Calculated properties

| Compound | System | Functional | Shortest center-to-ligand La-O distance [Å] | Center-to-ligand d_max(La–O) [Å] | Smallest angle between two La–O bonds at the same La atom [deg] | Largest O–La–O bond angle [deg] |
|---|---|---|---|---|---|---|
| gaseous La(OH)(OEt)2 | name: diethoxo(hydroxo)lanthanum | ωB97X-D3(BJ) | 2.187 | 2.195 | 113 | 117 |